DFT results

Task: estimate the rev-vdW-DF2 result for chromium sulfide bromide (Pmmn, #59).
Answer: maximum distance from S to its first-shell neighbors 2.393 Å

Q: What does rev-vdW-DF2 give for Ge4SSe2Te (Pm, #6) (-0.75% uniaxial strain parallel to [010])?
A: The maximum distance from S to its first-shell neighbors is 2.517 Å and the average transverse strain is 0.323 %.